DFT results

Sc-Co-Cu-Ga compound Sc₄CoCu₂Ga (space group #166), +2.4% isotropic strain within the (10-10) plane by PBEsol => volume 17 Å³ per atom
Co-Ni compound Co₄Ni₃ (space group #139) by r2SCAN => volume 11 Å³ per atom
C₅N₄ (space group #161) by PBEsol+D3(BJ) => volume 14 Å³ per atom
Cl₂I₂K₂Mg (space group #139), at p = 1.5 GPa by r2SCAN => volume 30 Å³ per atom
Li₂SeTa₂Te₃ (space group #156), at p = 4 GPa by PBEsol => volume 20 Å³ per atom
Zr₄P (zirconium phosphide) (space group #221) by WC => volume 23 Å³ per atom
MgSn2P2 (space group R-3m) by OFR2 => volume 22 Å³ per atom
CoPt3Ni4 (space group P4/mmm) by SevenNet-l3i5 (machine-learned potential) => volume 13 Å³ per atom